Crystal	Space group	System	Method	Remark	Result
Ba₆InBiSb	P6̄	-	SevenNet-0 (machine-learned potential)	-	lowest zone-center optical phonon frequency (negative if imaginary) 29.07 cm^-1
Pt4CoCuAl6	I4/mmm	+1% biaxial strain in the (001) plane	r2SCAN meta-GGA	-	average volume per atom 13.7 Å3/atom
FePd4Ni4	I4/mmm	-3% biaxial strain in the (110) plane	BEEF-vdW	-	DOS near EF (about ±0.2 eV) 1.034 states/eV per atom; spin polarization near EF -70.72 %; maximum atom-resolved spin moment 3.121 Bohr magnetons
strontium stannate	Imma	+3.6% strain along [010], no Poisson relaxation	GGA-PBEsol	doubtful	harmonic mean of the directional hole effective masses 1.698 m_0
In₂Ga₃As₃Sb₂	R3m	under uniaxial strain of +1.5% in the [0001] direction	r2SCAN meta-GGA	-	E_strained − E_unstrained 1.971 meV atom⁻¹; uniaxial stress (tension positive) 1.565 GPa
MoAu₄	C2/m	-1% biaxial strain parallel to (010)	rMS-RPBEl	-	DOS near EF (about ±0.4 eV) 0.669 states/eV per atom; maximum atom-resolved spin moment 1.623 Bohr magnetons
tin(II) telluride	P6₃/mmc	lattice fixed to that of PbTe	vdW-DF-cx	-	DOS near EF (about ±0.2 eV) 0.139 states/eV per atom
CuMg₂GaTe₄	I4̄2m	-	MACE-MPA-0 (machine-learned potential)	-	stiffness matrix element C44 21.45 GPa; Poisson's ratio (Voigt–Reuss–Hill average) 0.329; longitudinal wave velocity of the polycrystalline aggregate 3.696 km/s; polycrystalline shear wave velocity 1.866 km/s; elastic Debye temperature θD 197.2 K